Simulation summary

Crystal & Space group & System & Theory & Remark & Result \\
\hline
monoclinic Pb$_2$Sn$_2$SeTe$_2$S & Pm, no. 6 & - & vdW-DF3-opt2 & doubtful: it includes the strain energy of another functional's geometry & energy of mixing from Pb2Sn2SeTe3 and Pb2Sn2SeS3 in the R3m structure 23.77 meV/atom \\
tetragonal Ti-Mo compound TiMo$_7$ & P4/mmm, no. 123 & vanadium incorporated on the molybdenum sublattice (site 2 of 4), 1 out of 28 & HSE06 & - & substitution energy -0.17 eV \\
monoclinic GaAl$_3$As$_2$P$_2$ & Pm, no. 6 & neutral phosphorus antisite on the aluminum site (P$_{Al}$) (site 3 of 3), 32-atom simulation cell, with respect to the elemental phases & PBEsol & - & defect formation energy 2.86 eV \\
Ir2Pt & Cmcm & Zn substituting for Pt, 1 in 12 & r²SCAN & - & density of states within about 0.4 eV of the Fermi level 1.068 states/eV per atom \\